With r2SCAN+rVV10, we obtain for amorphous B58H22Si20 at 1.544 g/cm³ (remark: a learned potential made the glass) a mean coordination number (MCN) of 5.429, an average bond length of 1.900 angstrom, a formation energy relative to the pure elements of 0.171 eV/atom and a pressure (p) of -1.595 GPa.